Calculated properties

Calculations on gaseous TaCl3 with ωB97M-V//PBE0-D3(BJ) (remark: spin-contaminated; a ground state's spin is unsure) yield an energy of the triplet relative to the broken-symmetry singlet of 8.2 kJ/mol.